r²SCAN gives ZrRh2Au in P4/mmm a net moment of 0.09 μB per atom. r²SCAN gives Ta₄NbMn in P4/mmm a net moment of 0.00 μB per atom.